{"formula": "the reaction Mo(C6H6)(CO)3* → Mo(C6H6)(CO)2* + CO* on Mo(110) precovered with 9.1 CO per nm²", "case": "1.75 nm² cell", "xc": "harmonic transition-state theory on r2SCAN+rVV10//rev-vdW-DF2", "remark": "the same calculation in rev-vdW-DF2 missed its lab check on clean surfaces' barriers; the barrier may be too high, as the path starts above the reactants' lowest state; may be too fast, as any rise to the separated fragments isn't counted", "log10 k_fwd (s⁻¹) at 200 °C": -5.6, "log10 k_fwd (s⁻¹) at 300 °C": -2.2, "log10 k_fwd (s⁻¹) at 400 °C": 0.2}
{"formula": "reaction CH3OH* → CH3* + OH* on Rh(111) precovered with 2.5 Me-amd per nm²", "case": "1.57 nm² cell, Me-amd: N,N'-dimethylacetamidinate", "xc": "harmonic transition-state theory on r2SCAN+rVV10//rev-vdW-DF2", "remark": "the same calculation in rev-vdW-DF2 missed its lab check on clean surfaces' barriers; the barrier may be too high, as the path starts above the reactants' lowest state; the slab's lower magnetic state isn't used", "log10 k_fwd (s⁻¹) at 200 °C": -7.4, "log10 k_fwd (s⁻¹) at 300 °C": -3.9, "log10 k_fwd (s⁻¹) at 400 °C": -1.5, "log10(k_rev/s⁻¹) at 300 °C, per site at unit coverages": -7.0, "log10 of the reactive uptake coefficient at 300 °C, excluding site blocking by the layer": -12.4}
{"formula": "the reaction SiHCl3* → SiHCl2* + Cl* on Si-terminated CoSi2(111) precovered with 5.4 Co per nm²", "case": "1.12 nm² cell", "xc": "harmonic transition-state theory on optB88-vdW//rev-vdW-DF2", "remark": "the same calculation in rev-vdW-DF2 missed its lab check on clean surfaces' barriers; it may split as it lands; the program warned about an electronic state; DFT didn't follow the whole path", "log10 k_fwd (s⁻¹) at 200 °C": 9.6, "log10 k_fwd (s⁻¹) at 300 °C": 10.1, "log10 k_fwd (s⁻¹) at 400 °C": 10.5}
{"formula": "step HCOOH* → COOH* + H* on COD-precovered Ru(0001) (1.3 COD/nm²)", "case": "1.59 nm² cell, cod: 1,5-cyclooctadiene", "xc": "harmonic transition-state theory on rev-vdW-DF2", "remark": "this method missed its lab check on clean surfaces' barriers", "log10 k_fwd (s⁻¹) at 200 °C": 11.1, "log10 k_fwd (s⁻¹) at 300 °C": 11.3, "log10 k_fwd (s⁻¹) at 400 °C": 11.5, "log10(k_rev/s⁻¹) at 300 °C, per site at unit coverages": 2.4}
{"formula": "reaction TiCpCl3* + H* → TiCl3* + CpH* on Al-terminated Al3Ti(110) precovered with 17.1 H per nm²", "case": "1.4 nm² cell", "xc": "harmonic transition-state theory on optB88-vdW//rev-vdW-DF2", "remark": "the same calculation in rev-vdW-DF2 missed its lab check on clean surfaces' barriers; the layer rearranges into a higher form than its reference, and a lower one may exist; the barrier may be too high, as the path starts above the reactants' lowest state; the search may have missed a lower arrangement of the layer; a lower path, on which other bonds change too, may exist; the path may rise further; only an estimate, as no saddle converged; may be too fast, as any rise to the separated fragments isn't counted", "log10 of the site-normalized forward rate constant in s⁻¹ at unit coverages, 200 °C": -22.3, "log10 of the site-normalized forward rate constant in s⁻¹ at unit coverages, 300 °C": -15.9, "log10 of the site-normalized forward rate constant in s⁻¹ at unit coverages, 400 °C": -11.5}
{"formula": "formation of SiHCl₂* and Cl* from SiHCl₃* on the Ni/Si-terminated NiSi(111) slab with CO preadsorbed at a surface density of 8.6 nm⁻²", "case": "1.16 nm² cell", "xc": "harmonic transition-state theory on r2SCAN+rVV10//rev-vdW-DF2", "remark": "the same calculation in rev-vdW-DF2 missed its lab check on clean surfaces' barriers; the surface itself rearranges; the barrier may be too high, as the path starts above the reactants' lowest state; the layer rearranges into a higher form than its reference, and a lower one may exist; further bonds break past the saddle", "log10 k_fwd (s⁻¹) at 200 °C": -15.1, "log10 k_fwd (s⁻¹) at 300 °C": -10.3, "log10 k_fwd (s⁻¹) at 400 °C": -6.9}
{"formula": "CH₂C(CH₂)NH* → CH₂C(CH₂)N* + H* step on the (001) face of Al/Cu-terminated η2-CuAl, indexed with b < c < a", "xc": "harmonic transition-state theory on RPBE//rev-vdW-DF2", "log10 k_fwd (s⁻¹) at 200 °C": -3.4, "log10 k_fwd (s⁻¹) at 300 °C": -0.5, "log10 k_fwd (s⁻¹) at 400 °C": 1.6, "log10(k_rev/s⁻¹) at 300 °C, per site at unit coverages": 2.5}
{"formula": "SiHCH₃(ads) → CH₃(ads) + SiH(ads) on HfSi(210) (Si termination, cell axes b < c < a)", "xc": "harmonic transition-state theory on rev-vdW-DF2", "remark": "this method missed its lab check on barriers", "log10 k_fwd (s⁻¹) at 200 °C": 1.9, "log10 k_fwd (s⁻¹) at 300 °C": 3.9, "log10 k_fwd (s⁻¹) at 400 °C": 5.3, "log10(k_rev/s⁻¹) at 300 °C, per site at unit coverages": 11.2}
{"formula": "the reaction CoCl2* → CoCl* + Cl* on Co/Si-terminated CoSi(100) precovered with 6.8 CH3 per nm²", "case": "1.17 nm² cell", "xc": "harmonic transition-state theory on r2SCAN+rVV10//rev-vdW-DF2", "remark": "the same calculation in rev-vdW-DF2 missed its lab check on clean surfaces' barriers; the layer rearranges into a higher form than its reference, and a lower one may exist; the barrier may be too high, as the path starts above the reactants' lowest state; the energy of spin polarization is rev-vdW-DF2's; the slab's lower magnetic state isn't used", "log10 k_fwd (s⁻¹) at 200 °C": 3.9, "log10 k_fwd (s⁻¹) at 300 °C": 5.6, "log10 k_fwd (s⁻¹) at 400 °C": 6.7}
{"formula": "Ni(CH₂CHCH₂)₂* dissociation to Ni(CH₂CHCH₂)* + CH₂CHCH₂* on NiAl(100)-Al", "xc": "harmonic transition-state theory on RPBE//rev-vdW-DF2", "log10 k_fwd (s⁻¹) at 200 °C": 13.0, "log10 k_fwd (s⁻¹) at 300 °C": 13.1, "log10 k_fwd (s⁻¹) at 400 °C": 13.1, "log10(k_rev/s⁻¹) at 300 °C, per site at unit coverages": 1.6, "log10 of the reaction probability per incident gas molecule at 300 °C": 0.0}
{"formula": "the reaction Mo(N(CH3)2)4* → Mo(N(CH3)2)3* + N(CH3)2* on Si-terminated tetragonal MoSi2(112)", "xc": "harmonic transition-state theory on RPBE//rev-vdW-DF2", "remark": "the barrier may be far too high, as the path may not begin at the reactant's lowest pose; no saddle, as the path falls straight to the products; further bonds break past the saddle", "log10 k_fwd (s⁻¹) at 200 °C": 8.3, "log10 k_fwd (s⁻¹) at 300 °C": 9.1, "log10 k_fwd (s⁻¹) at 400 °C": 9.6, "log10(k_rev/s⁻¹) at 300 °C, per site at unit coverages": -16.8, "log10 of the reaction probability per incident gas molecule at 300 °C": -12.9}
{"formula": "the reaction Si3H8* → SiH3SiH2* + SiH3* on Si-terminated Mo3Si(110) precovered with 5.9 I per nm²", "case": "1.35 nm² cell", "xc": "harmonic transition-state theory on r2SCAN+rVV10//rev-vdW-DF2", "remark": "the same calculation in rev-vdW-DF2 missed its lab check on clean surfaces' barriers; it may split as it lands; the layer rearranges into a higher form than its reference, and a lower one may exist; no saddle, and the path may rise further", "log10 k_fwd (s⁻¹) at 200 °C": -8.1, "log10 k_fwd (s⁻¹) at 300 °C": -5.1, "log10 k_fwd (s⁻¹) at 400 °C": -2.9}
{"formula": "the reaction Al(C2H5)Br2* → Al(C2H5)Br* + Br* on Al-terminated D023-ZrAl3(110)", "xc": "harmonic transition-state theory on rev-vdW-DF2", "remark": "this method missed its lab check on barriers", "log10 k_fwd (s⁻¹) at 200 °C": 12.2, "log10 k_fwd (s⁻¹) at 300 °C": 12.3, "log10 k_fwd (s⁻¹) at 400 °C": 12.3, "log10(k_rev/s⁻¹) at 300 °C, per site at unit coverages": 11.0, "log10 of the reaction probability per incident gas molecule at 300 °C": 0.0}
{"formula": "reaction Ru(acac)3* → Ru(acac)2* + acac* on Al-terminated RuAl(100) precovered with 11.2 H per nm²", "case": "1.61 nm² cell, acac: acetylacetonate", "xc": "harmonic transition-state theory on RPBE//rev-vdW-DF2", "remark": "may be too fast, as any rise to the separated fragments isn't counted", "log10 k_fwd (s⁻¹) at 200 °C": 11.0, "log10 k_fwd (s⁻¹) at 300 °C": 11.5, "log10 k_fwd (s⁻¹) at 400 °C": 11.9}
{"formula": "the reaction Si3H8* → SiH3SiH2SiH2* + H* on Si-terminated PtSi(011) (axes b < a < c) precovered with 6.3 Cl per nm²", "case": "1.58 nm² cell", "xc": "harmonic transition-state theory on r2SCAN+rVV10//rev-vdW-DF2", "remark": "the same calculation in rev-vdW-DF2 missed its lab check on clean surfaces' barriers; the surface itself rearranges", "log10 k_fwd (s⁻¹) at 200 °C": 2.0, "log10 k_fwd (s⁻¹) at 300 °C": 3.5, "log10 k_fwd (s⁻¹) at 400 °C": 4.5, "log10(k_rev/s⁻¹) at 300 °C, per site at unit coverages": 5.7, "log10 of the reactive uptake coefficient at 300 °C, excluding site blocking by the layer": -10.2}
{"formula": "reaction Ir(acac)3* → Ir(acac)2* + acac* on Ir(111) precovered with 3.7 NH per nm²", "case": "1.61 nm² cell, acac: acetylacetonate", "xc": "harmonic transition-state theory on r2SCAN+rVV10//rev-vdW-DF2", "remark": "the same calculation in rev-vdW-DF2 missed its lab check on clean surfaces' barriers; the layer has a lower arrangement that the search missed; the search may have missed a lower arrangement of the layer; may be too fast, as any rise to the separated fragments isn't counted", "log10 k_fwd (s⁻¹) at 200 °C": -3.6, "log10 k_fwd (s⁻¹) at 300 °C": -0.6, "log10 k_fwd (s⁻¹) at 400 °C": 1.6}